## tin telluride (Sn2Te3) (R-3m, rhombohedral), sheet, 1 layer
DFT-LDA results
remark: doubtful
DOS within ~0.2 eV of EF: 0.543 states/eV per atom

## IrCo2 intermetallic (C2/m, monoclinic), (001) surface, 17.5 Å film
r2SCAN meta-GGA results
DOS within ~0.2 eV of EF: 0.849 states/eV per atom
spin polarization near the Fermi level: -46.53 %
largest local magnetic moment (spin contribution): 2.008 Bohr magnetons

## LaNi9In2 intermetallic (P4/mbm, tetragonal), (100) surface, 12.3 Å film
DFT (PBEsol) results
DOS within ~0.2 eV of EF: 1.258 states/eV per atom
spin polarization near the Fermi level: -41.59 %
largest local magnetic moment (spin contribution): 0.364 Bohr magnetons

## barium platinum arsenide (Ba6PtAs2) (C2/m, monoclinic)
DFT-LDA results
DOS within ~0.2 eV of EF: 0.671 states/eV per atom

## iron titanium silicide (FeTi2Si2) (C2/m, monoclinic), (010) surface, 3.7 Å film
DFT-LDA results
DOS within ~0.2 eV of EF: 0.981 states/eV per atom

## chromium nitride (Cr4N) (Fdd2, orthorhombic)
HSE06 hybrid DFT results
DOS within ~0.2 eV of EF: 0.572 states/eV per atom

## MgHf2Ir3 intermetallic (P4/mmm, tetragonal), (101) surface, 15.0 Å film
HSE06 hybrid DFT results
DOS within ~0.2 eV of EF: 0.264 states/eV per atom

## Hf3IrAl3Si2 (P-62m)
optB88-vdW results
DOS within ~0.2 eV of EF: 0.622 states/eV per atom

## hcp barium, (10-10) surface, 7.5 Å film
HSE06 hybrid DFT results
DOS within ~0.2 eV of EF: 1.889 states/eV per atom

## Sr2IrN2 (I4/mmm), (001) surface, 6.2 Å film
r2SCAN meta-GGA results
DOS within ~0.2 eV of EF: 0.972 states/eV per atom

## MgHf2Zr intermetallic (P4mm, tetragonal)
r2SCAN+SOC results
DOS within ~0.2 eV of EF: 0.904 states/eV per atom
average Fermi velocity: 2.743 10⁵ m/s

## Ca2Au2Zn intermetallic (P4/mbm, tetragonal), (100) surface, 7.3 Å film
HSE06 hybrid DFT results
remark: doubtful
DOS within ~0.2 eV of EF: 0.453 states/eV per atom

## LaIr2In2 intermetallic (I4/mmm, tetragonal), (100) surface, 8.6 Å film
vdW-DF-cx results
DOS within ~0.2 eV of EF: 0.659 states/eV per atom

## Nb2VAu2 (I4/mmm), (001) surface, 22.8 Å film
DFT (PBEsol) results
DOS within ~0.2 eV of EF: 0.828 states/eV per atom

## Hf2IrPd intermetallic (C2/m, monoclinic), (001) surface, 19.9 Å film
BEEF-vdW results
DOS within ~0.2 eV of EF: 0.678 states/eV per atom

## FePt2, (10-10) film, about 15 Å thick, with Os for the outermost Fe
HSE06 hybrid DFT results
DOS within ~0.2 eV of EF: 0.438 states/eV per atom
spin polarization near the Fermi level: -20.65 %
largest local magnetic moment (spin contribution): 3.658 Bohr magnetons

## Y3Au2Ag3 intermetallic (P-62m, hexagonal)
HSE06 hybrid DFT results
DOS within ~0.2 eV of EF: 0.446 states/eV per atom

## CaAuBi2 intermetallic (P4/nmm, tetragonal)
r2SCAN meta-GGA results
DOS within ~0.2 eV of EF: 0.492 states/eV per atom

## MnFe2CoNi2 intermetallic (P4/mmm, tetragonal), (110) surface, 6.9 Å film
DFT (PBEsol) results
remark: doubtful
DOS within ~0.2 eV of EF: 1.064 states/eV per atom
largest local magnetic moment (spin contribution): 3.824 Bohr magnetons

## TiNb2Ga2 (P4/mbm)
mBEEF results
DOS within ~0.2 eV of EF: 0.809 states/eV per atom

## palladium boride (Pd2B) (Pnnm, orthorhombic), (110) surface, 13.8 Å film
MGGAC results
DOS within ~0.2 eV of EF: 0.281 states/eV per atom

## Ti2Ru3Al intermetallic (P4/mmm, tetragonal), (101) surface, 8.6 Å film
DFT-LDA results
DOS within ~0.2 eV of EF: 0.501 states/eV per atom

## AuCuZn2 (Pmmn)
MVS results
DOS within ~0.2 eV of EF: 0.256 states/eV per atom

## MnNi2 intermetallic (I41/amd, tetragonal), (001) surface, 16.2 Å film
HSEsol results
DOS within ~0.2 eV of EF: 0.236 states/eV per atom
spin polarization near the Fermi level: -9.28 %
largest local magnetic moment (spin contribution): 4.127 Bohr magnetons

## VSiTe (P4/nmm), sheet, 3 layers
r2SCAN meta-GGA results
DOS within ~0.2 eV of EF: 0.564 states/eV per atom

## Mg2YGa4 intermetallic (C2/c, monoclinic), (001) surface, 11.5 Å film
HSE06 hybrid DFT results
DOS within ~0.2 eV of EF: 0.417 states/eV per atom

## GeSi3C3Sn (Amm2, orthorhombic), (010) surface, 17.2 Å film
HSE06 hybrid DFT results
remark: doubtful
DOS within ~0.2 eV of EF: 0.192 states/eV per atom

## iron cobalt silicide (Fe8Co2Si) (C2/m, monoclinic), (100) surface, 13.7 Å film
HSE06 hybrid DFT results
DOS within ~0.2 eV of EF: 0.288 states/eV per atom
spin polarization near the Fermi level: -18.26 %
largest local magnetic moment (spin contribution): 3.211 Bohr magnetons

## Ti3Rh2Pd intermetallic (P4/mmm, tetragonal), (110) surface, 4.1 Å film
DFT (PBEsol) results
DOS within ~0.2 eV of EF: 1.205 states/eV per atom

## Nb2MnPd intermetallic (P4/mmm, tetragonal)
TM results
DOS within ~0.2 eV of EF: 0.691 states/eV per atom
average Fermi velocity: 3.318 10⁵ m/s

## iridium germanide (IrGe) (Pnma, orthorhombic), (100) surface, 8.3 Å film
SOGGA results
DOS within ~0.2 eV of EF: 0.703 states/eV per atom

## AgCuAl4 (P3m1), (11-20) surface, 5.7 Å film
HISS results
remark: doubtful: the cells may differ in a second way, such as a distortion that only some of them made, so their differences needn't come from the stated change
DOS within ~0.2 eV of EF: 0.290 states/eV per atom